First-principles data

PtRhHfMg [#216]
functional: r2SCAN
remark: elastically unstable
crystal density: 12.7 g/cm³

χ-Fe5C2
functional: r2SCAN
remark: elastically unstable
crystal density: 7.66 g/cm³

PtBi3O7 [#20]
functional: r2SCAN
crystal density: 9.97 g/cm³

Au2MoTi2 [#65]
functional: r2SCAN
remark: elastically unstable
crystal density: 11.3 g/cm³